{"compound": "HgZn5Te6", "space_group": "Pm, no. 6", "method": "PBEsol+D3(BJ)", "remark": "doubtful: it includes the strain energy of another functional's geometry", "formation energy [eV per atom]": -0.3}